formula & space group & system & theory & remark & surface energy σ [J/m^2] & lab value \\
\hline
rock-salt LuSe & - & (1 1 0) slab, LuSe termination above LuSe & r²SCAN & - & 0.9 & - \\
TmFe2O4 & R-3m & (01-15) surface, ending in Fe over O, O and Tm & r²SCAN & - & 1.1 & - \\
TiSmO$_3$Cl & C2/m, No. 12 & (0 1 0) slab, TiSmO3Cl termination above TiSmO3Cl & r²SCAN & - & 0.8 & - \\
Al$_2$Au$_3$Sr & Pnma, No. 62 & (1 0 0) slab, Au termination above Sr & r²SCAN & - & 0.9 & - \\
PaP$_2$ & P4/nmm, No. 129 & (1 0 0) slab, a half-occupied layer of PaP$_2$ termination above PaP$_2$ & r²SCAN & - & 1.4 & - \\
Ca$_2$GeB$_2$O$_7$ & P-42$_1$m, No. 113 & (2 0 1) slab, O termination above O, O and B & r²SCAN & - & 0.8 & - \\
bcc Mg & - & (1 1 0) slab, Mg termination above Mg & r²SCAN & - & 0.7 & Mg (P63/mmc): mean surface energy = 0.79 J/m² \\
CuSrAs & P6$_3$/mmc, No. 194 & (0001) slab, a half-occupied layer of Sr termination above CuAs & r²SCAN & The ionisation energy lies outside the usual range, so it may be wrong & 1.1 & - \\
Ge4TeSe3 & Pmn21 & (110) surface, ending in half a plane of Te over Ge & r²SCAN+rVV10 & - & 0.3 & - \\
AuLa$_2$P$_2$O & C2/m, No. 12 & (0 1 0) slab, AuLa2P2O termination above AuLa2P2O & r²SCAN & - & 1.1 & - \\
AlNaGe & P4/nmm, No. 129 & (1 0 1) slab, Na termination above Al & r²SCAN & - & 0.6 & - \\
vacancy-ordered layered perovskite Bi$_2$Cs$_3$Br$_9$ & - & (10-11) slab, a half-occupied layer of Br termination above CsBr & r²SCAN+rVV10 & - & 0.2 & - \\
Na2O2 & P-62m & (10-11) surface, ending in half a plane of Na over Na and O & r²SCAN & - & 0.7 & - \\
Y6S5 & C2/m & (131) surface, ending in Y6S5 over Y6S5 & r²SCAN & - & 0.7 & - \\
Ag$_2$Ca & Imma, No. 74 & (1 0 1) slab, 2 Ag termination above Ca & r²SCAN & - & 0.9 & - \\
TaZrO$_4$ & P2$_1$/c, No. 14 & (0 1 0) slab, O termination above O and ZrTa & r²SCAN & - & 0.9 & - \\
orthorhombic RhLaO$_3$ & - & (1 0 0) slab, 2 O termination above La & r²SCAN & - & 1.5 & - \\
Ag2AlF6 & P21/c & (001) surface, ending in Ag over F & r²SCAN & - & 0.5 & - \\
YbNaS$_2$ & R-3m, No. 166 & (10-14) slab, S termination above NaYb & r²SCAN & - & 0.5 & - \\
ZnCdO$_2$ & Pna2$_1$, No. 33 & (1 0 0) slab, CdZnO termination above O & r²SCAN & - & 1.0 & - \\
Bi$_3$Te$_4$ & R-3m, No. 166 & (10-11) slab, Te termination above Bi, Te and Bi & r²SCAN+rVV10 & - & 0.4 & - \\
monoclinic La$_2$SiO$_5$ & - & (1 0 -2) slab, O termination above O and O & r²SCAN & - & 0.6 & - \\
AlSr$_3$Sb$_3$ & Cmce, No. 64 & (1 0 0) slab, 2 Sr termination above 2 Sb & r²SCAN+rVV10 & - & 0.5 & - \\
YSi & P2$_1$/m, No. 11 & (0110) slab, Si termination above Y & r²SCAN & - & 1.2 & - \\